Simulation summary

Task: estimate the r²SCAN result for an O atom (neighbours Zn at 1.95 Å (which has 3 O), Zn at 1.95 Å (4 O), Zn at 2.09 Å (5 O), In at 2.10 Å (5 O); 2.7 Å from the defect) at an O vacancy holding two H (charge 0; as two H on metals; the missing O was bonded to 1 In, 1 Ga and 1 Zn; nearest metals Zn at 2.1 Å, In at 2.1 Å, Zn at 2.7 Å, Ga at 3.0 Å and Ga at 3.1 Å) in a-InGaZnO4 obtained at a quenching rate of 3 K ps⁻¹ (remark: such values missed their lab check; a learned potential made the glass).
Answer: ¹⁷O quadrupolar coupling constant C_Q -2.15 MHz and electric field gradient asymmetry parameter 0.74